Simulation summary

At the LC-ωPBE-D3(BJ)/SMD//B3LYP-D4 level, the wet-etch step in which aqueous F⁻ breaks the Hf-N bond of Hf(OH)3-NHHf(OH)3 (a surface cluster model of surface-oxidized hafnium nitride) (3 further explicit waters, etchant at 1 mol/L, a path on which the metal first binds the new group) (remark: this method missed its lab check; includes the metal's uptake of water; the metal may hold too few waters; forms with a further bridge, which can be much lower, were left out) shows a Gibbs energy of the reactant complex relative to the separated reactants (25 °C) of -131.4 kJ/mol, a Gibbs energy of the first transition state relative to the separated reactants (Hf-F forms and H transfer, 25 °C) of -126.0 kJ/mol, a Gibbs energy of the intermediate relative to the separated reactants (with the bond whole and a new group other than water on the metal, 25 °C) of -195.8 kJ/mol, a Gibbs energy of the second transition state relative to the separated reactants (Hf-N breaks, 25 °C) of -106.0 kJ/mol and a Gibbs energy of the product complex relative to the separated reactants (25 °C) of -219.9 kJ/mol.
At the PBEsol (partly with r²SCAN force constants) + T-matrix and Boltzmann transport level, substitutional Cl on the N site (ClN) in wurtzite gallium(III) nitride (charge +2, no free-carrier scattering, 1e20 defects/cm³) (remark: the same calculation in r2SCAN missed its lab check on dopants that give free carriers) shows a mean phonon-defect scattering rate from the mass change alone (1 THz) of 0.0045 ns⁻¹, a mean phonon-defect scattering rate from the mass change alone (1.5 THz) of 0.023 ns⁻¹, a mean phonon-defect scattering rate from the mass change alone (2 THz) of 0.075 ns⁻¹, a mean phonon-defect scattering rate from the mass change alone (3 THz) of 0.43 ns⁻¹, a mean phonon-defect scattering rate from the mass change alone (4 THz) of 2.0 ns⁻¹ and a mean phonon-defect scattering rate from the mass change alone (6 THz) of 1.8 ns⁻¹.
According to harmonic transition-state theory on RPBE//rev-vdW-DF2, BCl2* → BCl* + Cl* on Mo(110) precovered with 23.2 B/nm² (1.12 nm² cell) has a log10 of the forward rate constant in s⁻¹ (200 °C) of 9.4, a log10 of the forward rate constant in s⁻¹ (300 °C) of 9.9, a log10 of the forward rate constant in s⁻¹ (400 °C) of 10.3 and a log10 of the backward rate constant in s⁻¹ (300 °C, per site at unit coverages) of 2.8.
According to ωB97M-V/C-PCM//B3LYP-D4, the attack by the O atom of aqueous NH2OH on GeO2 (modeled by the Ge(OH)3-OGe(OH)3 cluster) with rupture of the Ge–O bond (3 further explicit waters, etchant at 1 mol/L, an alternative to the lowest path found, associative path) (remark: this method missed its lab check) has a Gibbs energy barrier at 25 °C (largest rise from the reactants or any minimum reached first) of 58.4 kJ/mol.
At the RPBE//r²SCAN+rVV10 level, the etch step (*O)3SiF + SF4(g) → (*O)2SiF2 + *OSF3 (SF4 breaking the Si-O back bond) on α-cristobalite SiO2(101) surface with 4.9 single silanols/nm² (1.63 nm² cell) (remark: not checked against measurements) shows an adsorption energy before reaction (negative if bound) of 0.01 eV and a reaction energy (from the separated reactants to the product) of 1.62 eV.
According to harmonic transition-state theory on rev-vdW-DF2, the surface reaction CCCCC_ads → CCCC_ads + C_ads at the Ni/Si-terminated (111) surface of NiSi (remark: this method missed its lab check on barriers; the surface itself rearranges) has a log10 of the forward rate constant in s⁻¹ (200 °C) of -5.4, a log10 of the forward rate constant in s⁻¹ (300 °C) of -2.0, a log10 of the forward rate constant in s⁻¹ (400 °C) of 0.3 and a log10 of the backward rate constant in s⁻¹ (300 °C, per site at unit coverages) of -3.6.
At the PBEsol level, 5-atom Ir cluster on the Ag(111) surface (unreacted with the surface) (remark: the same calculation in r2SCAN+rVV10 missed its lab check; rests on an intact structure that is metastable against reacting with the surface; the program warned about an electronic state) shows an energy of the heaped or upright form less the flat-lying form of 0.31 eV.
At the PBEsol level, the B step (close-packed, with a triangular microfacet) on the (111) surface of NiSi2 (fluorite structure, unreconstructed, terrace ending in a whole Si-Ni-Si layer, one layer high, from the vicinal (221) surface with terraces 11.0 Å wide, third lowest-energy edge termination in PBEsol at midway chemical potentials, whose least coordinated atom is Si with 4 neighbours, with 1 more Si atom per period than the crystal and its terraces would have, for the Si atom with 4 neighbours within 2.80 Å) shows an outward displacement from the bulk site (normal to the vicinal surface) of -0.04 Å and a mean change in its bond lengths from the bulk of -4.9 %.
At the LAK on r²SCAN geometries level, an In atom (bonded to 4 O; to 6 O without the defect; 2.49 Å from the defect) at an O vacancy (charge +2; the missing O was bonded to 4 In; nearest metals In at 2.4 Å, In at 2.4 Å, In at 2.5 Å, In at 2.7 Å and Zn at 3.0 Å) in amorphous In-Zn-O with In:Zn = 1:2 (remark: such values missed their lab check, which had only other elements; a learned potential made the glass; the structure isn't a minimum in HSE06) shows a quadrupole coupling C_Q of ¹¹⁵In of -186 MHz.
According to HISS, interstitial B in zinc-blende SiGe (F-43m) (an ordered alloy, net spin 1 μB at charge 0 and 0 μB at charge -1, in a metastable form at charge -1) (remark: one charge is never the lowest (negative U); a lower electronic state was found; other motions may carry the capture; such barriers missed their lab check, and real ones can be far lower) has a Marcus capture barrier (hole capture at charge -1) of 0.73 eV.
At the r²SCAN+rVV10 level, a Pca2_1 HfO2 (001) slab in vacuum (2 cation layers) (polar axis c, 1×2 cell, with 1 × (O²⁻ added on the positive face and O²⁻ taken off on the negative face) per 52 Å² cell, faces named by its polarization as cut) (remark: not checked against measurements; the film left that phase as it relaxed, and what it became depends on the search) shows an effective coordination number in cation layer 1 (counted from the polarization's positive face) of 4.9 and an effective coordination number in cation layer 2 (counted from the polarization's positive face) of 4.9.
According to r²SCAN, an O atom (bonded to 2 In and 1 Zn; 2.65 Å from the defect) at an O vacancy (charge 0; the missing O was bonded to 1 In, 1 Ga and 2 Zn; nearest metals Ga at 1.7 Å, In at 1.8 Å, Zn at 2.5 Å, Zn at 2.6 Å and Ga at 3.4 Å) in a-InGaZnO4 obtained at a quenching rate of 270 K ps⁻¹ (remark: not checked against measurements; a learned potential made the glass; with the core hole its sign may differ) has an initial-state O 1s binding-energy shift (relative to its element's mean in the defect-free film) of -0.51 eV and an initial-state O 1s binding-energy shift (relative to the same atom without the defect) of 0.16 eV.